Simulation summary

- In3AlAs4 [P-43m]: r²SCAN electronic permittivity by r2SCAN 10.96
- Bi2SeS2 [Pnma]: r²SCAN electronic permittivity by r2SCAN 13.89
- GeHfO4 [I41/a]: r²SCAN electronic permittivity by r2SCAN 4.34
- monoclinic GaInO3: r²SCAN electronic permittivity by r2SCAN 3.87
- Ag2HgSe4Si [I-42m]: r²SCAN electronic permittivity by r2SCAN 9.09
- Ge2I6Pb [R-3m]: r²SCAN electronic permittivity by r2SCAN 6.74
- Hf7O16Ti [P2]: r²SCAN electronic permittivity by r2SCAN 4.63
- defect chalcopyrite CdGa2Te4: r²SCAN electronic permittivity by r2SCAN 8.67
- CuPdRbS5 [P21/m]: r²SCAN electronic permittivity by r2SCAN 7.26
- Be2CuGaTe4 [I-4]: r²SCAN electronic permittivity by r2SCAN 8.64
- langbeinite-type Ba2O12Si3Zr2: r²SCAN electronic permittivity by r2SCAN 3.27
- monoclinic InO4Ta: r²SCAN electronic permittivity by r2SCAN 4.49
- La4O9Sr3 [Cc]: r²SCAN electronic permittivity by r2SCAN 4.20
- MgHgZn2Se4 [I-42m]: r²SCAN electronic permittivity by r2SCAN 6.44
- Ba2O6SbSc [Fm-3m]: r²SCAN electronic permittivity by r2SCAN 4.20
- HoPO4 [I41/amd]: r²SCAN electronic permittivity by r2SCAN 3.11
- MoN3Y [C2/c]: r²SCAN electronic permittivity by r2SCAN 7.18
- spinel Al2S4Zn: r²SCAN electronic permittivity by r2SCAN 5.80
- CdAlSbS [Pca21]: r²SCAN electronic permittivity by r2SCAN 7.73
- B15SbSe16 [Cm]: r²SCAN electronic permittivity by r2SCAN 7.93
- CaO4Sn3 [P-62c]: r²SCAN electronic permittivity by r2SCAN 6.19
- CuC3H6S3I [P-1]: r²SCAN electronic permittivity by r2SCAN 3.84
- BaP2 [P21/c]: r²SCAN electronic permittivity by r2SCAN 9.17
- CH2 [Pnma]: r²SCAN electronic permittivity by r2SCAN 2.59